First-principles data

Experimentally, ZnAs2 (P21/c) has a band gap of 0.9 eV (298 K). ZnAs2 (P21/c) was studied in HSE, where its calculated minimum direct band gap equals 1.14 eV.
MgSi2O5 (P-1) was studied in HSE, where its calculated minimum direct band gap equals 6.90 eV.
Within HSE, CuBe3GaO5 (R3m) is found to have a calculated minimum direct band gap of 3.90 eV.
SrIn2As2 (P63/mmc) was studied in HSE, where its calculated minimum direct band gap equals 0.27 eV.